At the linear response in r2SCAN level, LaRu2In2B (P4/mmm) shows a r2SCAN electron-phonon coupling strength of 0.20.
At the r²SCAN level, hexagonal Sc<sub>3</sub>B<sub>2</sub> (P-6m2) shows a heat of formation of -0.52 eV per atom.
At the GGA-PBE level, LuFeB2 (Pnma) shows a magnetic moment per atom of 0.24 μ_B/atom.
According to GGA-PBEsol, RhPdBe2 (Fm-3m) has an Allen–Dynes logarithmic average frequency of 25.3 meV and a λ × mean-squared phonon energy of 187 meV².